Computed values

| Crystal | Case | Method | Remark | Result |
|---|---|---|---|---|
| near-interface oxygen vacancy in a-SiO2/a-InGaZnO4, structural model 2 | 4.4 Å into the amorphous SiO2 from interface 2, at a site bonded to 2 Si | r²SCAN | one site in one model; the same calculation in HSE06 missed its lab check | Et − Ev (+2/0), a-InGaZnO4 0.84 eV |
| isolated neutral Ni–Kr atom pair | lowest electronic state found | scalar-relativistic r2SCAN | - | ΔE from the lowest to the next-lowest electronic configuration found at R = 0.3 Å 0.03 eV; ΔE from the lowest to the next-lowest electronic configuration found at R = 0.4 Å 0.22 eV; ΔE from the lowest to the next-lowest electronic configuration found at R = 0.45 Å 0.29 eV; ΔE from the lowest to the next-lowest electronic configuration found at R = 0.5 Å 0.49 eV; ΔE from the lowest to the next-lowest electronic configuration found at R = 0.6 Å 0.51 eV; ΔE from the lowest to the next-lowest electronic configuration found at R = 1.8 Å 0.68 eV |
| breakdown of CC(O)CHC(C)O already adsorbed on rhodium (211) into CHC(C)O* and CCO* | - | rev-vdW-DF2 | this method missed its lab check | activation energy from the adsorbed reactant 1.38 eV |
| Te-substitutional Bi in freestanding ML 2H-MoTe2 | - | HSE06 | not checked against measurements | neutral-defect formation energy with μ_Bi and μ_Te from solid Bi and solid Te 1.59 eV |